r2SCAN+D3(BJ) run on TaW3S8 in #25 finished: formation energy from the elements = -1.04 eV atom⁻¹
EAM (force field) run on Co10Pt5Ni in Pm finished: bulk elastic modulus = 215 GPa
r²SCAN run on KMn7O12 in #204 finished: magnetization M = 1.30 Bohr magnetons per atom
PBE run on ordered In0.5Al0.5As0.5P0.5 in #25 finished: calculated bandgap = 0.89 eV